## Cu5Si2 (space group Cmcm), (131) surface
r2SCAN results
surface energy per unit area: 1.08 J/m^2

## Pd₂Sb (space group #139)
r2SCAN results
magnetic moment: 0.00 μ_B/atom

## Mg₁₅Al (space group #187), (10-11) surface
r2SCAN results
surface energy per unit area: 0.71 J/m^2

## HfWO₅ (space group #15)
HSE06 results
calculated direct band gap: 4.25 eV
calculated band gap with SOC: 4.16 eV
ρ: 6.03 g/cm3
formation energy ΔE_cp relative to the most competing phases: 90 meV atom⁻¹

## Zr2(CN2)N2 (space group P-3m1)
HSE06 results
calculated electronic band gap: 3.04 eV

## Ti6C5 (space group C2/m), (10-1) surface
LDA results
surface energy per unit area: 2.30 J/m^2

## Sr₅Cr₅O₁₄ (space group #166)
r2SCAN+U results
ΔE_f: -2.68 eV atom⁻¹

## CdZnSi₂P₄ (space group #82), Cu replacing Zn
the study of a defect (r2SCAN, against HSE06's band edges) results
E_f(defect) at E_F = (E_V + E_C)/2 for the most favorable chemical potentials: 0.16 eV
defect formation energy at mid-gap on the lowest-energy site under the most favorable growth conditions: 0.16 eV

## Ge₄Te₃S (space group #13)
HSE06 results
calculated direct band gap: 0.75 eV

## Ho₄O₄S₃ (space group #38)
r2SCAN+rVV10 results
ΔE_f: -3.26 eV atom⁻¹

## Ag₄SiSe₄ (space group #82)
DD-RSH-CAM with spin-orbit coupling results
calculated E_g^dir − E_g (DD-RSH-CAM): 0.58 eV

## Mn5Si3-type pentatitanium trisilicide, Cl interstitial
r2SCAN results
binding energy of a single interstitial Cl atom: 1.84 eV
relaxation volume of one Cl interstitial: 9.5 Å³
change in the cell's net magnetic moment due to a single chlorine interstitial: 0.00 μ_B

## Mg2Ir5SiB2 (space group P4/mbm), (110) surface
RPBE results
ΔE_O (RPBE): -0.263 eV
OOH adsorption energy (RPBE): 2.19 eV
RPBE adsorption energy of O relative to that of OOH: -2.45 eV

## Zr₅N₆ (space group #193)
r2SCAN results
shear modulus μ: 117 GPa
Young's modulus: 296 GPa

## NiIr3 (space group I4/mmm), dilute Bi solute
r2SCAN results
dilute heat of solution of Bi: 2.28 eV
bismuth solution energy E_sol at saturation: 2.37 eV
change in crystal volume on incorporating a single bismuth impurity: 8.6 Å³

## NaInS₂ (space group #166)
HSE06 results
calculated electronic band gap: 2.83 eV
measured: band gap 2.3 eV

## In₁₂PaSb₃O₂₈ (space group #12)
HSE06 results
calculated band gap with SOC: 2.17 eV
ρ: 7.39 g/cm3
formation energy ΔE_cp relative to the most competing phases: 117 meV atom⁻¹

## chromium germanium telluride (space group #148), scheme: MBD-FI, parts: layers
HSE06+TS (on r2SCAN+rVV10's structures) results
interlayer binding energy at the HSE06+TS level: 20.7 meV Å⁻²

## Ba₂MgF₆ (space group #139)
an estimate of Ce³⁺'s light (r2SCAN+U ΔSCF and a learned potential's force constants, scaled to measurement) results
estimated E_em (Ce³⁺, 5d→4f): 3.51 eV

## In₂GeTe (space group #122), start: HSE06
GW (G0W0@HSE06) results
calculated electronic band gap: 0.60 eV

## barium yttrium oxide (space group #62)
HSE06 with spin-orbit coupling where it matters, over all directions results
average electron effective mass: 0.64 m0

## Cu₈InSn₃S₁₂ (space group #1), (12-1) surface
r2SCAN results
surface energy per unit area: 0.43 J/m^2

## Mg₄Se₃S (space group #160), N replacing Se
the study of a defect (r2SCAN+rVV10, along one configuration coordinate) results
FWHM of the defect emission band at 300 K: 0.45 eV
Huang-Rhys factor of the defect: 14.8

## Mo₁₆Ni₃₁Ir (space group #42)
PBEsol results
ΔE_f: -0.11 eV atom⁻¹